DFT results

Within r2SCAN+rVV10, AgCuCdSnSe4 in I-4 is found to have a modulus of elasticity of 43 GPa.